Compound & System & Functional & Shortest hydrogen-molybdenum distance [angstrom] & Bader charge on the hydrogen solute [e] & Expansion normal to the boundary relative to the clean boundary [angstrom] \\
\hline
symmetric [1-10] tilt boundary Σ19 (116) with H solute in its core in body-centred cubic Mo & interstitial solute, N/A = 1.63 nm⁻² & r2SCAN & 1.95 & -0.54 & 0.05 \\